Calculated properties

hydroxylated monoclinic HfO2 (-111) facet with 2.3 terminal OH and 2.3 μ-OH groups per nm², Cl atom (bonded to Hf of the surface) of intact adsorbed SiH3Cl, coverage 0.76 per nm² by PBEsol ΔSCF on r²SCAN+rVV10 geometries (remark: not checked against measurements; partly dissociated, with a bond stretched by over 18%; at best metastable, as a reacted form is lower) => Cl 2p3/2 binding energy shift relative to Cl bonded to Si in gas-phase SiH3Cl -2.85 eV